| Crystal | Space group | System | Theory | Remark | Result |
|---|---|---|---|---|---|
| tetragonal CaPdAuAg(100) surface | I-4m2 | thickness t = 6.3 Å | r²SCAN | doubtful | density of states within about 0.2 eV of the Fermi level 0.358 states/eV per atom |
| monoclinic AgSi2Bi3 | Cc | - | OFR2 | - | density of states within about 0.4 eV of the Fermi level 0.202 states/eV per atom |